DFT results

| formula | space group | theory | remark | computed smallest direct band-gap energy Eg,dir [eV] |
|---|---|---|---|---|
| Pr4SmN5 | I4 | r²SCAN | 4f levels left out | 0.21 |